Calculated properties

hexagonal ordered InSe$_{0.5}$S$_{0.5}$ in P6$_{3}$mc, nanosheet, 3 layers
functional: LDA
remark: doubtful
electron affinity: 5.39 eV

trigonal Pb$_{6}$S$_{5}$Se in P-3m1, (10-10) surface plane, 7.4 Å film
functional: HSE06@PBE
electron affinity: 4.00 eV

orthorhombic InAl$_{2}$P$_{3}$ in Imm2, (100) surface plane, 5.9 Å film
functional: LDA
electron affinity: 5.09 eV

Ga$_{2}$BiSbTe$_{6}$, nanosheet
functional: PW91
electron affinity: 4.56 eV